Simulation summary

Au3Nb8N4 [R3m, #160] was studied in r2SCAN, where its incompressibility equals 211 GPa.

MgCu2O4 [I4_1/a, #88] was studied in r2SCAN, where its incompressibility equals 145 GPa.

Within r2SCAN, Fe2Mn2WTiSi2 [I-42d, #122] is found to have an incompressibility of 272 GPa.

Within r²SCAN+rVV10, Sn3Se2S [Pnma] is found to have an incompressibility of 31 GPa.

Pd7PtIn2Al2 [Pmm2] was studied in r²SCAN+rVV10, where its incompressibility equals 174 GPa.

Within r²SCAN+rVV10, MgAg2P2S6 [C2/c, #15] is found to have an incompressibility of 41 GPa.

Within r²SCAN+rVV10, In4Al3N7 [P3] is found to have an incompressibility of 171 GPa.

Within r2SCAN, Ba6Ca6MgC13O39 [R3, #146] is found to have an incompressibility of 64 GPa.

CdNa2GeO4 [Pc, #7] was studied in r2SCAN, where its incompressibility equals 70 GPa.

Sc2Re3Si [P63/mmc] was studied in r2SCAN, where its incompressibility equals 212 GPa.

Ta4GaC2 [Cmcm] was studied in r2SCAN, where its incompressibility equals 250 GPa.

ordered MgSe0.5S0.5 [P-4m2, #115] was studied in r2SCAN, where its incompressibility equals 54 GPa.